{"formula": "BaBr4CsLi", "sg": "P2_1/m", "xc": "r²SCAN+rVV10 shifted to the HSE06 gap", "refractive index n_b at 589 nm": 1.77, "refractive index at 589 nm normal to the bc plane": 1.78, "c-axis refractive index at 589 nm": 1.80}
{"formula": "CaMn2O14P4", "sg": "P1", "xc": "r²SCAN+U shifted to the HSE06 gap", "refractive index n at 49° from [100] (λ = 589 nm)": 1.62, "RI at 589 nm (vibration direction 24° from b)": 1.78, "RI at 589 nm (35° from the c axis)": 1.81}
{"formula": "BrNaO2", "sg": "P2_1/c", "xc": "r²SCAN shifted to the HSE06 gap", "RI at 589 nm (39° from the c axis)": 1.70, "refractive index n_b at 589 nm": 1.76, "refractive index n at 10° from [100] (λ = 589 nm)": 2.03}
{"formula": "S2Sc2Te", "sg": "Immm", "xc": "r²SCAN+rVV10 shifted to the HSE06 gap", "refractive index for 589 nm light polarised parallel to the a-axis": 3.94, "refractive index n_b at 589 nm": 3.08, "c-axis refractive index at 589 nm": 3.90}
{"formula": "Ca3TeO6", "sg": "R3", "xc": "r²SCAN shifted to the HSE06 gap", "ordinary refractive index at 589 nm": 1.84, "c-axis refractive index at 589 nm": 1.82}
{"formula": "BiCaLaTe", "sg": "R3m", "xc": "r²SCAN+rVV10 shifted to the HSE06 gap", "ordinary refractive index at 589 nm": 3.91, "c-axis refractive index at 589 nm": 3.76}
{"formula": "Ra3P6O6N8", "sg": "P-3", "xc": "r²SCAN shifted to the HSE06 gap", "ordinary refractive index at 589 nm": 1.90, "c-axis refractive index at 589 nm": 1.89}
{"formula": "Na2PaPb3Se6", "sg": "C2/m", "xc": "r²SCAN+rVV10 shifted to the HSE06 gap", "refractive index n_b at 589 nm": 2.78, "refractive index n at 3° from [100] (λ = 589 nm)": 2.78, "principal refractive index at 589 nm (axis nearly normal to the ab plane)": 2.92}